Simulation summary

| compound | space group | case | method | remark | result |
|---|---|---|---|---|---|
| ordered Cd0.2Hg0.8Se | I-4, No. 82 | (001) biaxial strain, ε = -4.5% | PET-MAD-S 1.6+D3(BJ) (machine-learned potential) | - | strain energy 12.20 meV per atom; direction-averaged in-plane stress σip (positive for tension) -1.655 GPa |
| Nb2FeS6 | Cm, No. 8 | +0.8% [010] uniaxial strain | r²SCAN+D3(BJ) | - | strain energy 0.539 meV per atom; uniaxial stress (+ tensile, − compressive) 1.182 GPa |
| InAl5Sb6 | Pm | -0.5% biaxial strain in the (001) plane | PET-OMAD-S (machine-learned potential) | - | strain energy 0.482 meV per atom; direction-averaged in-plane stress σip (positive for tension) -0.537 GPa |
| Pd3Sc2Y | P4/mmm, No. 123 | (001) biaxial strain, ε = -1.6% | r2SCAN | doubtful | strain energy 6.081 meV per atom |
| Mg2AgF5 | Cmcm | -2% biaxial strain in the (001) plane | SevenNet-l3i5 (machine-learned potential) | - | strain energy 3.820 meV per atom; direction-averaged in-plane stress σip (positive for tension) -2.379 GPa |
| B2 RuHf | - | uniaxial [111] strain of +3%, laterally clamped | PET-MAD-S 1.6 (machine-learned potential) | - | strain energy 10.18 meV per atom; uniaxial stress (+ tensile, − compressive) 6.247 GPa |
| corundum-type In2O3 | - | -1.5% [1-100] uniaxial strain | PET-MAD-S 1.6+D3(BJ) (machine-learned potential) | - | strain energy 1.852 meV per atom; uniaxial stress (+ tensile, − compressive) -3.074 GPa |
| Mo6Ni7 | R-3m | +3% uniaxial strain along [1-100] | EAM (force field) | - | strain energy 8.540 meV per atom; uniaxial stress (+ tensile, − compressive) 6.814 GPa |
| SnGa2Te | I-42d, No. 122 | +1.5% [100] uniaxial strain | PET-OMat-S (machine-learned potential) | - | strain energy 0.787 meV per atom; uniaxial stress (+ tensile, − compressive) 0.528 GPa |
| IrMo3Ta4 | Pmmm, No. 47 | (001) biaxial strain, ε = +0.8% | PET-MAD-S 1.6 (machine-learned potential) | - | strain energy 2.171 meV per atom; direction-averaged in-plane stress σip (positive for tension) 2.591 GPa |
| AlIrTiCa | P4/nmm, No. 129 | -1.5% equibiaxial strain in (110), other strain components zero | PET-OMat-S (machine-learned potential) | - | strain energy 5.843 meV per atom; direction-averaged in-plane stress σip (positive for tension) -3.701 GPa |
| HfNb3O8 | Pmmm, No. 47 | +2% [100] uniaxial strain | PET-OMAD-S (machine-learned potential) | - | strain energy 3.110 meV per atom; uniaxial stress (+ tensile, − compressive) 4.183 GPa |
| A15 CoV3 | - | +1% [110] uniaxial strain | HSE06 | - | strain energy 1.092 meV per atom; uniaxial stress (+ tensile, − compressive) 2.947 GPa |
| CsNaBi2Ti4O12 | Amm2 | -0.5% biaxial strain in the (001) plane | MACE-MPA-0 (machine-learned potential) | - | strain energy 0.410 meV per atom; direction-averaged in-plane stress σip (positive for tension) -0.897 GPa |
| HfMgN2 | P3m1, No. 156 | (11-20) biaxial strain, ε = -0.5% | r2SCAN | - | strain energy 0.750 meV per atom; direction-averaged in-plane stress σip (positive for tension) -1.952 GPa |
| Ti3MoCo2Si3 | Amm2 | -2% biaxial strain in the (001) plane | MACE-MPA-0 (machine-learned potential) | - | strain energy 11.21 meV per atom; direction-averaged in-plane stress σip (positive for tension) -6.809 GPa |
| Pt3NiTe4 | Fmmm, No. 69 | (001) biaxial strain, ε = +1% | MACE-MPA-0 (machine-learned potential) | - | strain energy 1.201 meV per atom; direction-averaged in-plane stress σip (positive for tension) 0.737 GPa |
| ordered Ba0.5Sr0.5Bi2O6 | C2/m, No. 12 | (001) biaxial strain, ε = -0.8% | PET-OMat-S (machine-learned potential) | - | strain energy 0.673 meV per atom; direction-averaged in-plane stress σip (positive for tension) -0.747 GPa |
| In2Al2Ga2Te5Se | Cm | +4.5% uniaxial strain along [010] | MACE-MPA-0+D3(BJ) (machine-learned potential) | - | strain energy 8.812 meV per atom; uniaxial stress (+ tensile, − compressive) 1.938 GPa |
| AgNi2VS4 | P-42m | +2% biaxial strain in the (001) plane | MACE-MPA-0 (machine-learned potential) | - | strain energy 3.921 meV per atom; direction-averaged in-plane stress σip (positive for tension) 1.504 GPa |
| Cd3Zn5S6Te2 | P3m1 | -0.8% biaxial strain in the (0001) plane | PBEsol | - | strain energy 1.055 meV per atom; direction-averaged in-plane stress σip (positive for tension) -0.913 GPa |
| HgBa2As2 | Cmc21, No. 36 | (001) biaxial strain, ε = -1.6% | PBEsol | - | strain energy 3.785 meV per atom; direction-averaged in-plane stress σip (positive for tension) -1.184 GPa |
| orthorhombic Bi2Se3 | - | -0.75% [010] uniaxial strain | PET-OMat-S (machine-learned potential) | - | strain energy 0.236 meV per atom; uniaxial stress (+ tensile, − compressive) -0.351 GPa |
| MgNi7 | Fm-3m, No. 225 | (001) biaxial strain, ε = -1% | PBEsol | - | strain energy 1.634 meV per atom; direction-averaged in-plane stress σip (positive for tension) -2.372 GPa |